Computed values

PBE+D3(BJ) run on Mg2SnBr6 in C2/m, No. 12, 2D slab, 1 layer finished: ΔHf = -1.41 eV/atom